Within r2SCAN, Cr2AlNa3S6 (C2/m) is found to have a width of the fully spin-polarized energy window below the VBM of 0.08 eV and an opposite-spin conduction band edge above the CBM of 0.23 eV.